First-principles data

We ran r2SCAN+rVV10 on regular Al-O bond near the a-Al2O3/a-InGaZn4O7 interface (0.9 Å into the amorphous Al2O3 from interface 1, total charge 0, reaction: Al-O + H2 → Al-H + H-O) (remark: one path at one site in one model; the reactants have a lower arrangement; not checked against measurements) and found that its Ea,fwd is 0.89 eV and its reaction energy ΔEr (EFS − EIS) is 0.51 eV.
We ran HSE06 ΔSCF on r2SCAN+rVV10 geometries on a C atom (bonded to 3 H and In; one of 3 alike) of intact adsorbed InMe3 on α-Al2O3 (0001) (hydroxylated, bridging OH: 15.3 nm⁻²) (surface concentration Γ = 0.73 nm⁻²) (remark: its lab check passed, but had no case like this) and found that its C 1s core-electron binding energy (CEBE) from the adsorbate-free substrate's vacuum level on a scale anchored to one measured line is 287.95 eV.
We ran r2SCAN+rVV10//rev-vdW-DF2 on MoOCl4(ads) → MoCl4(ads) + O(ads) on Mo(110) at a NH precoverage of 5.3 nm⁻² (1.12 nm² of surface per periodic cell) (remark: the same calculation in rev-vdW-DF2 missed its lab check on clean surfaces' barriers; the layer rearranges into a higher form than its reference, and a lower one may exist; a pose with a barely broken bond is lower; an adsorbed state may be short-lived; it may split as it lands) and found that its transition-state energy relative to the adsorbed reactant is 0.10 eV.
When the dissociative (e,2e) reaction of gas-phase RuO(OH)2 leading to neutral Ru(OH)2 and the O⁺ ion is calculated with B2GP-PLYP-D3(BJ)//ωB97X-D3(BJ) (remark: not checked against measurements; a ground state's spin is unsure), the thermochemical onset at 0 K is 18.56 eV.
When SiCl4(ads) on freestanding ML-WSe2 (molecular adsorption, coverage 0.66 nm⁻²) is calculated with RPA+rSE@PBEsol//r2SCAN+rVV10 (remark: not checked against measurements), the electronic adsorption energy ΔE_ads, exothermic negative is -0.37 eV.
When a free-standing rutile (P42/mnm) TiO2(100) slab with 2 cation layers (bare surfaces) is calculated with r2SCAN+rVV10 (remark: not checked against measurements; the film left that phase as it relaxed, and what it became depends on the search), the surface excess energy per unit area relative to the parent crystal, averaged over both sides is 1.024 J/m2 and the absolute electrostatic potential energy difference between the vacuum regions on either side of the slab is 0.00 eV.
When the gas-phase dissociation SiH3(NEtMe)⁺ → SiH3 + NEtMe⁺ (rearranged) is calculated with ωB97M-V//ωB97X-D3(BJ) (remark: not checked against measurements), the ΔE_diss(0 K) is 1.04 eV.
We ran r2SCAN+rVV10 on the reaction O-H* + Hf(NMe2)4 → O-Hf(NMe2)3* + HNMe2 (Hf(NMe2)4 = tetrakis(dimethylamido)hafnium) at a full inhibitor layer of butanethiol (bound by BuSH + OH* → C4H9S* + H2O; 3.3 per nm²), less one molecule per cell, on amorphous HfO2 with 6.7 OH per 100 Å² of surface (cell footprint 1.19 nm²) (remark: not checked against measurements; one patch of a glass that a learned potential made) and found that its ΔEr for forming the adsorbed products from the non-interacting reactants is -1.95 eV.